Crystal; Symmetry; System; Functional; Result
monoclinic Cu2SiS3; Cc; +3.6% shear strain between [010] and [100]; PBEsol; lowest zone-center optical phonon frequency (negative if imaginary) 68.64 cm^-1
intermetallic Ni2CuSn; I4/mmm, No. 139; -; LDA; lowest zone-center optical phonon frequency (negative if imaginary) 149.4 cm^-1
CuPS3; P42/mnm; at 8 GPa; PBEsol; lowest zone-center optical phonon frequency (negative if imaginary) 35.79 cm^-1
SrAg2S2 (strontium silver sulfide); P-3m1, No. 164; -; r2SCAN; lowest zone-center optical phonon frequency (negative if imaginary) 64.43 cm^-1
RbSrCO3F; P-6m2, No. 187; (10-10) biaxial strain, ε∥ = +2%, ε⊥ = 0; r2SCAN+D3(BJ)-ATM; "lowest zone-center optical phonon frequency (negative if imaginary) 80.80 cm^-1; relative permittivity εr (electronic contribution, averaged over directions) 2.282; isotropically averaged refractive index n(λ → ∞) 1.511"
Y2CN2O2; P-3m1, No. 164; -; PBEsol; "lowest zone-center optical phonon frequency (negative if imaginary) 120.2 cm^-1; isotropic average of the lattice thermal conductivity tensor at room temperature 9.445 W/(m·K); κL (⊥ c, 300 K) 10.76 W/(m·K); average κL at room temperature (isotopically pure) 9.448 W/(m·K)"
In3GaP3Sb; R3m, No. 160; -3% uniaxial deformation along [1-100]; r2SCAN; lowest zone-center optical phonon frequency (negative if imaginary) 38.85 cm^-1
MgP4O8; P-1; -; MACE-MPA-0 (machine-learned potential); lowest zone-center optical phonon frequency (negative if imaginary) -389.4 cm^-1